Task: estimate the SevenNet-l3i5 (machine-learned potential) result for the neutral Ba vacancy (3-fold site) in triclinic Ba5As2 (space group P-1, triclinic) (28-atom cell, As-rich).
Answer: E_form -0.93 eV